Relaxed structures from a DFT study of an N vacancy near the interface of SiO2 on GaN(1-100)

They can include metastable forms and reference structures, such as a clean host or a free molecule. Learned potentials proposed many of the starting structures, and made any amorphous part.

A periodic cell (Ga80H4N79O70Si35, charge -3), relaxed in r2SCAN:
268
Lattice="12.7344 0 0 0 10.3688 0 -0.7418 0.9081 25.2844" pbc="T T T"
N 10.883 4.718 0.375
Ga 10.897 2.745 0.577
N 4.572 4.855 0.63
Ga 10.924 7.947 0.643
Ga 1.383 8.055 0.617
N 10.843 9.904 0.62
N 1.465 10.047 0.58
Ga 1.397 2.807 0.68
N 7.707 4.63 0.68
N 1.391 4.759 0.654
Ga 7.724 8.03 0.684
Ga 4.589 2.896 0.804
Ga 4.54 8.074 0.809
N 4.62 10.031 0.808
Ga 7.726 2.715 0.931
N 7.691 10.001 0.881
Ga 12.514 0.246 1.493
N 12.502 2.196 1.549
Ga 9.336 5.375 1.545
Ga 12.473 5.43 1.468
Ga 2.957 5.487 1.604
N 9.327 7.325 1.598
N 12.537 7.385 1.571
Ga 9.34 0.223 1.716
Ga 2.982 0.292 1.694
N 2.977 2.242 1.668
N 9.397 2.167 1.701
Ga 6.165 5.439 1.667
N 2.913 7.431 1.663
N 6.152 7.383 1.673
Ga 6.144 0.278 1.835
N 6.111 2.217 1.819
N 12.494 4.783 3.332
Ga 12.5 2.822 3.408
N 2.962 4.809 3.427
N 9.333 4.775 3.401
Ga 12.519 8.004 3.421
N 12.519 9.969 3.356
Ga 9.358 2.825 3.511
Ga 2.958 2.854 3.503
N 6.142 4.802 3.486
Ga 2.933 8.023 3.506
Ga 6.145 8.002 3.525
Ga 9.33 7.973 3.451
N 9.336 9.93 3.504
N 2.96 9.98 3.486
Ga 6.139 2.855 3.607
N 6.139 9.95 3.595
Ga 1.34 5.419 4.346
Ga 10.933 5.413 4.34
Ga 1.344 0.241 4.37
Ga 10.95 0.22 4.37
N 1.347 2.196 4.357
N 4.53 2.197 4.443
N 7.764 2.185 4.433
N 10.946 2.174 4.383
Ga 4.535 5.438 4.413
Ga 7.755 5.422 4.394
N 1.345 7.371 4.393
N 4.533 7.385 4.417
N 7.749 7.367 4.41
N 10.932 7.363 4.352
Ga 4.531 0.244 4.463
Ga 7.758 0.227 4.453
Ga 1.355 2.815 6.212
Ga 10.919 2.82 6.219
N 1.355 4.769 6.185
N 4.543 4.784 6.238
N 7.739 4.781 6.224
N 10.916 4.773 6.181
Ga 1.36 7.993 6.246
Ga 10.923 7.995 6.203
N 10.928 9.95 6.199
N 1.361 9.95 6.198
Ga 4.54 2.834 6.274
Ga 7.746 2.829 6.268
Ga 4.534 8.004 6.277
Ga 7.732 8.004 6.263
N 4.541 9.954 6.266
N 7.74 9.955 6.266
N 2.944 2.164 7.124
N 12.496 2.164 7.108
Ga 9.338 5.412 7.145
N 12.493 7.345 7.122
N 9.34 7.365 7.143
Ga 9.346 10.597 7.149
Ga 12.515 10.581 7.139
N 6.15 2.188 7.163
N 9.336 2.183 7.166
Ga 2.93 5.409 7.173
Ga 6.141 5.421 7.168
Ga 12.509 5.398 7.151
N 2.947 7.36 7.186
N 6.134 7.373 7.183
Ga 2.939 10.578 7.173
Ga 6.136 10.6 7.174
Ga -0.24 2.796 8.942
N -0.23 9.909 8.949
Ga 2.945 2.804 8.96
Ga 6.141 2.844 9.002
Ga 9.318 2.83 9.01
N -0.249 4.742 8.971
N 2.949 4.756 8.994
N 6.152 4.795 9.002
N 9.318 4.777 8.977
Ga -0.225 7.955 8.974
Ga 6.114 8.012 9.041
Ga 9.34 8.009 8.982
N 2.97 9.905 8.985
N 6.14 9.964 8.993
N 9.331 9.964 8.976
Ga 2.934 7.949 9.075
N 1.344 2.051 9.753
N 4.554 2.171 9.87
N 10.909 2.177 9.901
Ga 4.531 5.446 9.92
Ga 7.748 5.411 9.941
Ga 10.912 5.392 9.92
N 1.305 7.277 9.899
N 10.916 7.347 9.915
N 7.749 7.368 9.891
Ga 1.372 10.491 9.912
Ga 4.54 10.578 9.929
Ga 7.727 10.629 9.883
Ga 10.944 10.591 9.872
N 7.721 2.217 9.96
Ga 1.343 5.265 10.113
N 4.548 7.403 10.052
Ga 1.335 2.965 11.46
Ga 10.938 2.85 11.729
Ga 4.502 2.903 11.656
N 4.551 4.85 11.725
Ga 10.968 8.007 11.731
Ga 7.803 8.054 11.683
N 1.42 9.796 11.721
N 7.737 10.005 11.69
N 10.964 9.954 11.681
Ga 7.69 2.868 11.821
N 7.777 4.804 11.802
N 10.866 4.788 11.762
Ga 1.4 7.763 11.837
N 4.565 10 11.762
Ga 4.635 8.075 11.981
N 2.873 2.244 12.434
N -0.166 2.114 12.533
N 9.33 2.168 12.62
Ga -0.151 5.365 12.637
Ga 2.908 5.844 12.589
Ga -0.147 10.492 12.628
Ga 9.363 10.609 12.559
Ga 6.14 5.437 12.665
N 6.348 7.376 12.731
N 9.368 7.444 12.67
Ga 2.931 10.594 12.707
Ga 6.15 10.6 12.699
N 6.062 2.2 12.76
Ga 9.352 5.457 12.794
N -0.302 7.35 12.867
N 3.537 7.488 13.451
H 9.39 2.444 13.602
O 2.527 4.584 13.848
Si 2.761 3.02 13.997
Si -0.018 2.764 14.143
O -0.352 4.328 14.158
O 6.056 4.501 14.23
O 6.234 9.613 14.241
O 9.331 9.826 14.178
H 2.906 10.383 14.216
Si 5.691 2.954 14.329
Si 9.358 8.23 14.261
O -0.164 9.637 14.259
Si 6.54 8.041 14.366
Si 12.236 8.084 14.462
O 9.392 5.027 14.585
O 1.455 2.391 14.733
O 4.143 2.667 14.748
O 11.631 1.911 15.003
O 8.01 7.703 14.979
O 10.713 7.771 14.989
Si 3.953 7.502 15.087
O 5.546 7.215 15.324
O 6.459 2.197 15.517
O 0.302 7.377 15.694
O 3.806 8.953 15.866
O 3.176 6.392 16.003
Si 9.32 4.697 16.143
Si 11.352 2.283 16.535
O 10.352 3.52 16.573
O 7.867 4.123 16.555
Si 7.208 2.697 16.839
O 8.227 1.479 17.072
O 0.004 2.71 17.244
O 9.601 5.856 17.241
Si 0.198 7.55 17.305
O 10.758 1.019 17.365
Si 3.965 9.196 17.443
Si 2.923 6.423 17.594
O 0.488 9.127 17.565
O 2.862 10.332 17.817
O 1.339 6.565 17.915
Si 9.342 1.112 18.141
O 11.565 7.227 18.103
O 5.359 9.669 18.139
O 6.327 2.881 18.17
O 3.676 7.753 18.157
O 3.514 5.116 18.346
Si 1.451 9.978 18.526
Si 10.168 6.557 18.566
Si 0.422 2.493 18.781
O 8.965 10.108 18.836
O 0.745 0.942 19.062
O 1.687 3.403 19.064
O 9.027 7.587 19.07
O 9.427 2.296 19.251
Si 3.118 3.974 19.425
O 4.174 2.762 19.492
Si 5.762 2.516 19.621
Si 5.671 9.82 19.737
O 11.968 2.972 19.754
Si 8.591 8.922 19.842
O 1.805 9.017 19.754
O 10.44 5.646 19.909
O 6.062 0.991 20.03
O 6.986 8.939 20.138
Si 10.587 2.433 20.378
O 4.338 9.472 20.617
O 6.424 3.41 20.8
O 10.869 0.945 20.916
O 3.063 4.583 20.916
O 3.224 7.157 20.915
Si 2.906 8.725 20.878
O 8.139 5.387 21.113
O 5.419 5.784 21.223
O 9.472 9.099 21.202
Si 9.744 5.125 21.287
O 10.057 3.535 21.43
Si 6.685 4.812 21.549
Si 3.823 5.835 21.566
O 12.084 9.024 21.753
Si 10.739 9.948 21.776
O 2.083 9.118 22.2
O 10.325 5.798 22.672
Si 0.589 9.302 22.802
O 3.446 5.791 23.143
O 0.334 10.894 23.095
O 6.724 4.704 23.162
O 10.541 10.467 23.281
O 2.636 0.924 23.82
O 8.208 11.057 23.797
O 8.256 6.646 23.911
O 5.426 11.101 23.861
Si 9.863 6.492 24.084
O 5.614 6.825 24.088
O 0.517 8.441 24.157
Si 9.74 1.055 24.273
Si 1.102 1.309 24.257
O 10.079 2.621 24.332
O 0.785 2.872 24.346
Si 6.897 5.884 24.251
O 10.422 7.958 24.335
Si 4.029 6.639 24.384
Si 6.86 1.187 24.531
Si 4.033 1.327 24.495
O 4.08 2.924 24.531
O 3.478 8.124 24.51
H 6.999 8.752 24.456
O 6.955 2.761 24.642
H 0.684 6.012 24.975

A periodic cell (Ga80H4N79O70Si35, charge +2, net moment 1 μB), relaxed in r2SCAN:
268
Lattice="12.7344 0 0 0 10.3688 0 -0.7418 0.9081 25.2844" pbc="T T T"
N 10.893 4.692 0.432
Ga 10.895 2.715 0.595
N 4.565 4.815 0.63
Ga 1.383 8.025 0.598
N 10.845 9.875 0.639
N 1.45 10.015 0.607
Ga 1.392 2.777 0.695
N 7.714 4.592 0.715
N 1.385 4.728 0.681
Ga 10.925 7.925 0.663
Ga 7.729 7.995 0.704
Ga 4.582 2.859 0.805
Ga 4.54 8.036 0.804
N 4.611 9.99 0.839
Ga 7.721 2.677 0.946
N 7.687 9.961 0.915
Ga 12.508 0.218 1.492
Ga 12.473 5.407 1.478
N 12.498 2.167 1.583
Ga 9.335 5.345 1.555
Ga 2.96 5.459 1.592
N 9.336 7.292 1.642
N 12.543 7.358 1.601
Ga 9.339 0.19 1.72
Ga 2.973 0.257 1.694
N 9.396 2.135 1.732
N 2.97 2.208 1.693
Ga 6.161 5.402 1.654
N 6.148 7.344 1.697
N 2.908 7.399 1.679
Ga 6.137 0.243 1.842
N 6.102 2.183 1.842
Ga 12.492 2.798 3.416
N 2.954 4.785 3.446
N 9.336 4.751 3.439
N 12.489 4.762 3.367
Ga 12.518 7.984 3.429
N 12.508 9.947 3.384
Ga 2.95 2.829 3.504
Ga 9.356 2.798 3.521
N 6.138 4.778 3.509
Ga 9.337 7.949 3.471
Ga 2.922 7.999 3.502
Ga 6.142 7.974 3.527
N 9.336 9.905 3.533
N 2.946 9.955 3.511
Ga 6.134 2.828 3.609
N 6.132 9.923 3.623
Ga 1.334 5.402 4.34
Ga 1.332 0.222 4.369
Ga 10.945 0.198 4.38
N 1.338 2.178 4.39
N 10.944 2.155 4.423
Ga 4.53 5.418 4.399
Ga 7.755 5.399 4.395
Ga 10.931 5.396 4.354
N 7.748 7.342 4.436
N 10.944 7.344 4.411
N 1.339 7.352 4.434
N 4.519 7.361 4.441
Ga 4.52 0.22 4.455
Ga 7.755 0.204 4.451
N 4.52 2.175 4.466
N 7.76 2.163 4.46
Ga 1.336 2.8 6.215
Ga 10.913 2.801 6.235
N 1.338 4.758 6.216
N 10.918 4.759 6.23
Ga 10.931 7.983 6.241
N 1.338 9.941 6.228
N 10.924 9.935 6.239
Ga 4.532 2.813 6.267
Ga 7.747 2.809 6.27
N 4.535 4.768 6.258
N 7.745 4.763 6.256
Ga 1.344 7.988 6.258
Ga 4.521 7.992 6.269
Ga 7.738 7.988 6.259
N 4.519 9.939 6.286
N 7.738 9.938 6.288
Ga 2.925 5.405 7.126
Ga 6.143 5.407 7.146
N 2.927 2.159 7.15
N 6.14 2.174 7.174
N 9.333 2.172 7.204
N 12.489 2.158 7.167
Ga 9.339 5.401 7.168
Ga 12.496 5.399 7.153
N 12.512 7.344 7.241
N 2.922 7.351 7.233
N 6.124 7.354 7.182
N 9.343 7.351 7.183
Ga 2.919 10.572 7.157
Ga 6.126 10.585 7.152
Ga 9.338 10.584 7.159
Ga 12.499 10.569 7.159
Ga 2.942 2.792 8.951
Ga 6.141 2.824 8.983
Ga 9.312 2.821 9.026
Ga 12.458 2.794 8.971
N -0.249 4.753 9.049
N 2.936 4.752 8.995
N 6.142 4.778 9.01
N 9.342 4.773 9.04
Ga 6.119 8.005 8.998
Ga 9.337 8.004 8.996
N -0.247 9.917 9.013
N 2.921 9.923 9.008
N 6.113 9.95 8.989
N 9.32 9.957 9.009
Ga -0.228 7.969 9.08
Ga 2.926 7.98 9.075
N 1.332 2.114 9.823
N 4.539 2.169 9.871
Ga 1.357 5.374 9.896
Ga 4.536 5.434 9.865
Ga 7.74 5.405 9.92
N 7.731 7.352 9.888
Ga 1.34 10.506 9.931
Ga 4.522 10.576 9.895
Ga 7.7 10.619 9.868
Ga 10.905 10.591 9.92
N 7.707 2.206 9.97
N 10.898 2.188 9.971
Ga 10.911 5.409 10.005
N 4.524 7.374 9.999
N 10.913 7.354 10.002
N 1.361 7.298 10.167
Ga 1.321 2.734 11.583
Ga 4.522 2.821 11.656
N 4.538 4.793 11.684
Ga 7.721 8.063 11.652
N 4.5 9.975 11.73
N 7.668 9.998 11.679
Ga 7.667 2.811 11.821
Ga 10.883 2.858 11.79
N 7.726 4.761 11.812
Ga 10.891 8.018 11.805
Ga 4.56 8.06 11.828
N 1.329 9.877 11.78
N 10.897 9.957 11.756
N 10.831 4.805 11.879
Ga 1.325 7.944 12.073
N 2.899 2.212 12.482
N -0.209 2.163 12.612
N 6.205 7.347 12.633
Ga 9.268 10.599 12.597
N 9.291 2.159 12.668
Ga 6.137 5.404 12.65
N 9.253 7.449 12.696
Ga -0.249 10.539 12.692
Ga 2.919 10.571 12.712
Ga 6.095 10.565 12.689
N 6.041 2.163 12.759
Ga 3.25 5.526 12.84
Ga 9.207 5.483 12.776
N -0.374 7.328 13.043
N 3.075 7.415 13.137
Ga 11.817 5.492 13.396
H 9.314 2.4 13.661
O 2.583 4.427 14.019
Si 2.8 2.838 14.115
O 5.867 4.471 14.187
O 6.042 9.552 14.205
O 9.031 9.828 14.2
H 2.877 10.318 14.203
Si 0.017 2.701 14.263
Si 6.32 7.983 14.286
Si 9.137 8.242 14.301
O -0.228 9.702 14.314
Si 5.691 2.886 14.356
O -0.06 4.293 14.357
O 9.969 5.2 14.532
Si 12.082 8.197 14.611
O 1.476 2.192 14.76
O 4.184 2.457 14.808
Si 3.584 7.564 14.941
O 7.773 7.593 14.92
O 5.146 7.108 14.974
O 10.529 7.907 15.023
O 11.602 1.921 15.068
O 6.557 2.221 15.504
O 3.639 9 15.694
O 2.768 6.492 15.814
O 0.085 7.429 15.808
O 8.143 4.106 16.083
Si 9.609 4.767 16.128
Si 11.469 2.281 16.65
Si 7.415 2.811 16.735
O 10.627 3.649 16.669
O 8.389 1.577 17.008
O 0.194 2.586 17.248
O 9.623 5.907 17.254
Si 3.878 9.219 17.314
Si 0.069 7.647 17.438
O 10.835 1.048 17.459
Si 2.736 6.453 17.464
O 0.414 9.215 17.603
O 2.791 10.352 17.703
O 1.204 6.613 17.949
O 3.604 7.737 17.926
O 5.294 9.646 17.973
O 6.634 3.211 18.078
O 3.387 5.118 18.059
Si 9.378 1.109 18.174
O 11.44 7.383 18.224
Si 1.453 10 18.554
Si 10.099 6.592 18.657
O 8.96 10.056 18.721
Si 0.511 2.477 18.84
O 1.755 3.398 19.143
O 8.889 7.542 19.125
O 0.827 0.944 19.208
O 4.337 2.945 19.212
O 9.417 2.26 19.312
Si 3.187 4.061 19.281
Si 5.909 2.68 19.438
Si 5.647 9.94 19.563
O 6.141 1.106 19.651
O 11.964 2.982 19.663
O 1.878 8.953 19.679
Si 8.532 8.952 19.815
O 10.456 5.654 19.941
O 6.924 9.051 20.053
Si 10.634 2.422 20.387
O 4.311 9.715 20.482
O 3.212 4.753 20.726
O 6.477 3.431 20.753
O 10.952 0.94 20.909
O 3.474 7.324 20.94
Si 2.973 8.834 20.852
O 9.445 9.156 21.149
O 8.22 5.359 21.183
O 5.558 5.838 21.234
Si 9.815 5.103 21.34
O 10.157 3.522 21.459
Si 3.96 5.926 21.515
Si 6.756 4.8 21.566
O 12.074 9 21.753
Si 10.741 9.944 21.756
O 2.083 9.184 22.142
O 10.39 5.77 22.731
Si 0.593 9.296 22.781
O 3.512 5.784 23.078
O 0.306 10.877 23.115
O 6.743 4.663 23.185
O 10.521 10.446 23.269
O 8.201 11.018 23.832
O 2.618 0.876 23.86
O 5.417 11.044 23.898
O 8.284 6.603 23.967
Si 9.891 6.465 24.118
O 5.636 6.798 24.147
O 0.558 8.425 24.141
Si 9.735 1.026 24.274
Si 1.085 1.282 24.267
Si 6.914 5.844 24.268
O 10.072 2.593 24.365
O 0.777 2.845 24.376
Si 4.04 6.601 24.361
O 10.453 7.927 24.383
Si 4.023 1.282 24.509
O 3.471 8.079 24.521
H 7.04 8.704 24.482
Si 6.85 1.145 24.551
O 4.073 2.878 24.551
O 6.937 2.718 24.672
H 0.672 5.97 24.997

A periodic cell (Ga80H4N79O70Si35, charge +1), relaxed in r2SCAN:
268
Lattice="12.7344 0 0 0 10.3688 0 -0.7418 0.9081 25.2844" pbc="T T T"
N 10.898 4.692 0.436
Ga 10.898 2.716 0.606
N 4.57 4.818 0.633
Ga 1.387 8.029 0.6
N 10.845 9.876 0.649
N 1.45 10.021 0.611
Ga 1.395 2.781 0.707
N 7.719 4.593 0.719
N 1.388 4.732 0.688
Ga 10.928 7.925 0.67
Ga 7.733 7.995 0.713
Ga 4.586 2.862 0.816
Ga 4.544 8.036 0.809
N 4.612 9.992 0.844
N 7.69 9.962 0.922
Ga 7.725 2.679 0.96
Ga 12.509 0.221 1.506
Ga 12.478 5.41 1.492
N 12.5 2.171 1.592
Ga 9.341 5.346 1.567
Ga 2.963 5.462 1.603
N 9.34 7.294 1.648
N 12.548 7.362 1.602
Ga 9.341 0.192 1.733
Ga 2.974 0.26 1.704
N 9.4 2.137 1.742
N 2.973 2.212 1.7
Ga 6.166 5.404 1.663
N 6.151 7.347 1.701
N 2.911 7.403 1.679
N 6.104 2.186 1.849
Ga 6.138 0.245 1.852
Ga 12.495 2.803 3.43
N 9.344 4.755 3.446
N 12.492 4.766 3.374
Ga 12.52 7.988 3.438
N 12.51 9.951 3.39
Ga 2.952 2.833 3.515
Ga 9.361 2.802 3.535
N 2.955 4.79 3.45
N 6.142 4.781 3.512
Ga 2.924 8.002 3.51
Ga 6.144 7.977 3.536
Ga 9.341 7.951 3.483
N 9.34 9.909 3.541
N 2.946 9.959 3.515
Ga 6.136 2.831 3.62
N 6.133 9.926 3.629
Ga 1.333 0.227 4.383
Ga 10.948 0.203 4.396
N 1.34 2.183 4.397
N 10.948 2.161 4.435
Ga 1.336 5.406 4.359
Ga 4.531 5.421 4.411
Ga 7.76 5.402 4.404
Ga 10.939 5.4 4.378
N 7.751 7.346 4.438
N 10.947 7.349 4.417
N 1.34 7.357 4.436
N 4.521 7.365 4.441
Ga 4.52 0.224 4.467
Ga 7.756 0.207 4.462
N 4.522 2.179 4.47
N 7.764 2.166 4.464
Ga 1.339 2.808 6.231
N 1.339 4.764 6.222
N 10.933 4.768 6.25
N 1.336 9.947 6.232
N 10.927 9.941 6.247
Ga 4.531 2.818 6.278
Ga 7.751 2.812 6.28
Ga 10.921 2.811 6.254
N 4.535 4.773 6.257
N 7.754 4.767 6.255
Ga 1.343 7.992 6.268
Ga 4.517 7.993 6.278
Ga 7.74 7.991 6.268
Ga 10.937 7.986 6.257
N 4.517 9.942 6.289
N 7.739 9.942 6.292
Ga 6.147 5.407 7.148
N 2.929 2.162 7.152
N 6.143 2.174 7.171
N 9.336 2.178 7.209
N 12.494 2.168 7.182
Ga 2.922 5.407 7.155
Ga 9.345 5.405 7.182
Ga 12.516 5.402 7.206
N 2.921 7.357 7.228
N 6.125 7.356 7.177
N 9.344 7.356 7.185
N 12.513 7.352 7.248
Ga 2.917 10.575 7.172
Ga 6.124 10.586 7.161
Ga 9.339 10.589 7.17
Ga 12.501 10.578 7.178
Ga -0.259 2.815 8.996
Ga 2.942 2.806 8.959
Ga 6.142 2.82 8.988
Ga 9.316 2.828 9.038
N 2.933 4.76 8.989
N 6.156 4.772 8.995
N 9.348 4.78 9.047
Ga 6.108 8 9.003
Ga 9.336 8.007 9.005
N -0.247 9.93 9.022
N 2.909 9.925 9.011
N 6.109 9.947 8.989
N 9.318 9.962 9.014
N -0.215 4.772 9.093
Ga -0.212 7.973 9.097
Ga 2.905 7.975 9.082
N 1.342 2.137 9.847
N 4.543 2.156 9.864
Ga 4.543 5.417 9.854
Ga 7.737 5.402 9.933
N 7.727 7.351 9.882
Ga 1.338 10.54 9.949
Ga 4.511 10.566 9.903
Ga 7.693 10.619 9.874
Ga 10.905 10.603 9.926
N 7.71 2.206 9.97
N 10.901 2.199 9.977
Ga 10.924 5.418 10.013
N 4.517 7.364 9.982
N 10.909 7.366 10.004
Ga 1.4 5.338 10.083
N 1.352 7.319 10.162
Ga 1.359 2.889 11.583
Ga 4.527 2.821 11.651
N 4.523 4.777 11.658
Ga 7.694 8.052 11.651
N 4.475 9.947 11.73
N 7.655 9.989 11.678
Ga 7.658 2.819 11.825
Ga 10.89 2.869 11.799
N 7.692 4.769 11.818
Ga 4.508 8.015 11.827
Ga 10.874 8.038 11.806
N 1.312 9.9 11.785
N 10.887 9.979 11.762
N 10.812 4.817 11.884
Ga 1.32 7.969 12.063
N 2.905 2.22 12.486
Ga 2.898 5.392 12.526
N -0.181 2.211 12.604
N 6.177 7.333 12.616
Ga 9.25 10.605 12.597
N 6.045 2.133 12.748
N 9.29 2.166 12.669
Ga 6.052 5.386 12.665
N 9.233 7.454 12.695
Ga 6.07 10.537 12.684
Ga -0.249 10.583 12.691
Ga 2.902 10.593 12.713
Ga 9.181 5.485 12.777
N 12.332 7.36 13.036
N 3.009 7.341 13.067
Ga 11.815 5.52 13.376
H 9.306 2.409 13.661
O 2.781 4.453 14.034
Si 2.856 2.864 14.119
Si 0.063 2.759 14.245
O 5.965 4.418 14.2
O 6.009 9.525 14.206
O 8.993 9.832 14.2
H 2.854 10.315 14.2
O 0.012 4.358 14.321
Si 6.278 7.953 14.268
Si 9.101 8.245 14.296
O -0.279 9.737 14.317
Si 5.718 2.847 14.35
O 9.979 5.205 14.536
Si 12.046 8.224 14.597
O 1.51 2.253 14.769
O 4.22 2.4 14.814
O 5.109 7.046 14.928
Si 3.53 7.456 14.854
O 7.739 7.583 14.911
O 10.496 7.924 15.026
O 11.64 2.001 15.068
O 6.586 2.165 15.495
O 3.591 8.9 15.634
O 2.707 6.437 15.784
O 0.056 7.448 15.789
O 8.191 4.043 16.063
Si 9.622 4.768 16.123
Si 11.51 2.327 16.651
Si 7.429 2.776 16.72
O 10.686 3.706 16.703
O 8.38 1.535 17.04
Si 3.853 9.15 17.241
O 0.232 2.595 17.276
O 9.56 5.901 17.261
O 10.859 1.086 17.438
Si 2.698 6.414 17.42
Si 0.04 7.63 17.417
O 0.373 9.194 17.624
O 2.771 10.29 17.643
O 1.171 6.592 17.927
O 3.586 7.682 17.893
O 5.264 9.6 17.919
O 3.336 5.076 18.026
O 6.643 3.228 18.051
Si 9.413 1.104 18.173
O 11.412 7.355 18.203
Si 1.455 9.96 18.534
Si 10.075 6.574 18.652
O 9.046 10.039 18.733
Si 0.533 2.445 18.865
O 8.88 7.529 19.149
O 0.847 0.905 19.207
O 4.362 2.986 19.247
O 1.777 3.345 19.215
O 9.437 2.256 19.314
Si 3.183 4.069 19.288
Si 5.932 2.689 19.413
Si 5.636 9.94 19.493
O 6.14 1.105 19.564
O 11.987 2.951 19.691
O 1.901 8.915 19.658
Si 8.54 8.954 19.813
O 10.453 5.639 19.936
O 6.927 9.074 20.001
Si 10.643 2.413 20.398
O 4.311 9.751 20.439
O 6.526 3.401 20.745
O 3.183 4.818 20.704
Si 2.991 8.856 20.838
O 10.941 0.931 20.93
O 3.548 7.373 20.994
O 8.229 5.352 21.193
O 5.565 5.796 21.224
O 9.428 9.151 21.17
Si 9.824 5.098 21.344
O 10.166 3.517 21.467
Si 3.975 5.94 21.52
Si 6.771 4.772 21.567
O 12.072 9.002 21.762
Si 10.73 9.935 21.771
O 2.082 9.222 22.114
O 10.4 5.77 22.733
Si 0.599 9.314 22.775
O 3.522 5.778 23.081
O 0.305 10.893 23.116
O 6.751 4.651 23.187
O 10.519 10.438 23.286
O 8.202 11.024 23.839
O 2.618 0.882 23.867
O 5.418 11.05 23.904
O 8.29 6.594 23.963
Si 9.897 6.462 24.123
O 5.644 6.79 24.14
O 0.579 8.442 24.135
Si 9.737 1.026 24.287
Si 1.085 1.289 24.275
Si 6.921 5.834 24.27
O 10.075 2.593 24.373
O 0.78 2.853 24.384
Si 4.049 6.6 24.364
O 10.456 7.925 24.387
Si 4.023 1.286 24.518
O 3.485 8.08 24.52
H 7.045 8.703 24.49
Si 6.851 1.148 24.562
O 4.074 2.882 24.558
O 6.939 2.72 24.685
H 0.674 5.972 25.004
